First-principles data

gas-phase ion-pair formation e⁻ + AsH(vinyl) → As(vinyl)⁺ + H⁻ + e⁻ | PBE0-D3(BJ)//ωB97X-D3(BJ) (remark: not checked against measurements) | thermochemical threshold E$_{th}$(0 K) 10.57 eV
appearance of O⁺ from gaseous RuO$_3$F$_2$ under electron impact (co-products: RuO$_2$F$_2$ + 2 e⁻) | r2SCAN-D4//ωB97X-D3(BJ) (remark: not checked against measurements; the double hybrid and the other functionals disagree) | thermochemical threshold E$_{th}$(0 K) 16.45 eV
gas-phase dissociative electron attachment e⁻ + MoCp2(OH)2 → MoCp2(OH)⁻ + OH | r2SCAN-D4//ωB97X-D3(BJ) (remark: not checked against measurements) | thermochemical threshold E$_{th}$(0 K) 2.34 eV
appearance of Cl⁺ from gaseous GeF$_2$Cl$_2$ under electron impact (co-products: GeF$_2$Cl + 2 e⁻) | CCSD(T)//ωB97X-D3(BJ) (remark: not checked against measurements) | thermochemical threshold E$_{th}$(0 K) 16.90 eV
gas-phase ion-pair formation e⁻ + Ta(vinyl)F4 → Ta(vinyl)F3⁺ + F⁻ + e⁻ | PBE0-D3(BJ)//ωB97X-D3(BJ) (remark: not checked against measurements) | thermochemical threshold E$_{th}$(0 K) 9.58 eV
CoClBr + Br⁻ channel of DEA to gaseous CoClBr$_2$ | B2GP-PLYP-D3(BJ)//ωB97X-D3(BJ) (remark: not checked against measurements) | thermochemical threshold E$_{th}$(0 K) -2.01 eV
appearance of I⁺ from gaseous CoI(CO) under electron impact (co-products: Co(CO) + 2 e⁻) | CCSD(T)//ωB97X-D3(BJ) (remark: not checked against measurements; includes a large, rough spin-orbit shift) | thermochemical threshold E$_{th}$(0 K) 13.66 eV
gas-phase dissociative ionization e⁻ + TiCl3(acac) → TiCl3 + acac⁺ (rearranged) + 2 e⁻, acac: acetylacetonato | r2SCAN-D4//ωB97X-D3(BJ) (remark: not checked against measurements) | thermochemical threshold E$_{th}$(0 K) 12.49 eV
the gas-phase ion-pair formation e⁻ + IrCp(CO)(NH3) → Ir(CO)(NH3)⁺ + Cp⁻ + e⁻ | ωB97M-V//ωB97X-D3(BJ) (remark: not checked against measurements) | thermochemical threshold E$_{th}$(0 K) 8.51 eV
reaction Co(CO)$_2$(NO)(PH$_3$)(g) + e⁻ → Co(CO)$_2$(PH$_3$)⁻(g) + NO(g) | ωB97M-V//ωB97X-D3(BJ) (remark: not checked against measurements; the double hybrid and the other functionals disagree; spin-contaminated) | thermochemical threshold E$_{th}$(0 K) 0.95 eV
the gas-phase dissociative ionization e⁻ + CoH(CO) → Co(CO) + H⁺ + 2 e⁻ | PBE0-D3(BJ)//ωB97X-D3(BJ) (remark: not checked against measurements) | thermochemical threshold E$_{th}$(0 K) 16.63 eV
gas-phase ion-pair formation e⁻ + SiF3(OSiMe3) → SiF2(OSiMe3)⁺ (rearranged) + F⁻ + e⁻ | B2GP-PLYP-D3(BJ)//ωB97X-D3(BJ) (remark: not checked against measurements) | thermochemical threshold E$_{th}$(0 K) 9.54 eV
gas-phase dissociative electron attachment e⁻ + InCl2(NMe2) → InCl(NMe2) + Cl⁻ | PBE0-D3(BJ)//ωB97X-D3(BJ) (remark: not checked against measurements) | thermochemical threshold E$_{th}$(0 K) 0.08 eV
gas-phase electron-impact dissociative ionization ZrI + e⁻ → Zr⁺ + I + 2e⁻ | B2GP-PLYP-D3(BJ)//ωB97X-D3(BJ) (remark: not checked against measurements; includes a large, rough spin-orbit shift; a ground state's spin is unsure; an atom's spin-orbit lowering may be too small) | thermochemical threshold E$_{th}$(0 K) 9.84 eV
reaction Ni(CO)$_2$(OH$_2$)(g) + e⁻ → Ni(CO)$_2$(g) + H$_2$O⁺(g) + 2e⁻ | ωB97M-V//ωB97X-D3(BJ) (remark: not checked against measurements) | thermochemical threshold E$_{th}$(0 K) 12.97 eV
gas-phase dissociative ionization e⁻ + SnCl4(OMe2) → SnCl4⁺ + Me2O + 2 e⁻ | r2SCAN-D4//ωB97X-D3(BJ) (remark: not checked against measurements) | thermochemical threshold E$_{th}$(0 K) 11.38 eV